Simulation summary

## Mg3ZnO4 [P4/mmm]
HSE06 results
remark: doubtful: it includes the strain energy of another functional's geometry
energy relative to the Pm-3m structure: 1.38 meV/atom

## tetragonal O1 P1 Rh1 Y1 [P4/nmm]
SevenNet-l3i5 (machine-learned potential) results
lowest optical phonon at the zone centre (negative if imaginary): -71.27 cm⁻¹

## monoclinic sodium actinium yttrium sulfide Na2AcYS4 [P2/m]
PBEsol results
lowest optical phonon at the zone centre (negative if imaginary): 59.42 cm⁻¹
mean electronic relative permittivity: 5.226
long-wavelength refractive index (mean over directions): 2.286

## orthorhombic barium gold silicide Ba2Au3Si [Pmm2]
HSE06 results
lowest optical phonon at the zone centre (negative if imaginary): 50.53 cm⁻¹